Simulation summary

HfZrO4 in #7, Au replacing Hf, polar orthorhombic phase, Hf and Zr in alternate (001) planes, charge 0, spin 1/2, about C1 symmetry, nucleus: Au with 5 O at 2.00 to 2.20 Å, part of the defect, 2.2 Å from the atom with the most spin by HSE06 (remark: transition-metal guests' couplings missed their lab check; the orbital term is left out, and may be large) -> isotropic ¹⁹⁷Au hyperfine coupling a 14.6 MHz, axial ¹⁹⁷Au hyperfine coupling b (A∥ = a + 2b) 15.9 MHz
3C-SiC in F-43m, Au on Si's site, 3C polytype, charge 0, spin 3/2, about Td symmetry, nucleus: Au with 4 C at 2.12 to 2.13 Å, part of the defect and with the most spin by DD-PBE0 on HSE06 geometries (remark: transition-metal guests' couplings missed their lab check; the orbital term is left out, and may be large) -> isotropic ¹⁹⁷Au hyperfine coupling a -64.3 MHz, axial ¹⁹⁷Au hyperfine coupling b (A∥ = a + 2b) 0.00 MHz
Si, substitutional Au dopant next to Na in an interstitial position, charge +1, spin 1/2, about Cs symmetry, nucleus: Au with 4 Si at 2.42 to 2.49 Å and 1 Na at 2.68 Å, part of the defect, 2.42 Å from the atom with the most spin by HSE06 (remark: transition-metal guests' couplings missed their lab check; the ground state is unsure) -> isotropic ¹⁹⁷Au hyperfine coupling a -35.1 MHz, axial ¹⁹⁷Au hyperfine coupling b (A∥ = a + 2b) 18.0 MHz